DFT results

Rb2RuCl5Br (space group I4mm)
functional: PBEsol
remark: without LO-TO splitting
highest-frequency Γ mode without LO–TO splitting: 327 cm^-1

K2SeSO8 (space group P1)
functional: PBEsol
atomic volume: 16.6 Å³/atom

BaAu$_{4}$In$_{6}$ (space group P-6m2), neutral H interstitial, 33-atom cell, from the pure elements
functional: optB88-vdW
remark: doubtful: it includes the strain energy of another functional's geometry
energy of formation: 0.69 eV

Cs$_{2}$Hg$_{3}$Se$_{4}$ (space group C2/m), neutral Cs interstitial, 36-atom cell
functional: LDA
remark: doubtful: the moment doesn't fit the electron count, so bands are partly filled on this k-mesh
M$_{tot}$ per cell: 0.649 μB
max. atomic spin moment m$_{s}$: 0.152 μB

KTiO$_{6}$I (space group P312)
functional: PBEsol
atomic volume: 15.3 Å³/atom

ordered In$_{0.375}$Ga$_{0.625}$As$_{0.875}$Sb$_{0.125}$ (space group P1), Pb-for-Ga substitution (site 2 of 5), 1 in 10
functional: HSE06
calculated E$_{LUMO}$ − E$_{HOMO}$: 0.000 eV

stannite Cu$_{2}$ZnSiSe$_{4}$, neutral Zn antisite on the Si site, 32-atom cell
functional: r²SCAN
average outward movement of the atoms coordinating the defect site: 0.101 Å
maximum atomic displacement in the host lattice: 0.144 Å

Ti4SnBiN2 (space group P-6m2), (11-20) surface, 4.8 Å film
functional: r²SCAN
specific surface energy: 1.35 J/m²

(010) fergusonite LuNbO$_{4}$ surface, 10.8 Å film
functional: r²SCAN
calculated bandgap: 3.85 eV

WRh8 (space group I4/mmm), (100) surface, 8.1 Å film
functional: r²SCAN
calculated bandgap: 0.00 eV

RhPO$_{5}$ (space group C2/c), neutral vacant O site (site 1 of 3), 28-atom cell
functional: HSE06
average DOS within approximately ±0.4 eV of the Fermi level: 0.095 states/eV per atom
spin polarisation of the electronic states near the Fermi level: -97.82 %
M$_{tot}$ per cell: 4 μB
max. atomic spin moment m$_{s}$: 0.665 μB

ScIn$_{4}$GaN$_{6}$ (space group Cm), O-for-N substitution (site 5 of 6), 1 in 18
functional: LDA
calculated largest energy gap near the Fermi level: 0.477 eV
calculated E$_{LUMO}$ − E$_{HOMO}$: 0.000 eV